Simulation summary

Calculations on Mn₃VTe₈ (#166) with r²SCAN+rVV10 yield a bulk modulus K of 32 GPa.
Calculations on K₃NiPd₃O₈ (#12) with r²SCAN+U yield an E_f of -1.1 eV atom⁻¹.